Simulation summary

FeCu2I4 (space group #121) by HSE03 => theoretical band gap Eg 2.35 eV
elemental fluorine (space group #64), at 1 GPa by DFT (LDA) => theoretical band gap Eg 2.58 eV
HfV4Zr (space group #216) by DFT-HSE06 => theoretical band gap Eg 0.00 eV
AgLa2NaTe4 (space group #10) by DFT-HSE06 => theoretical band gap Eg 1.83 eV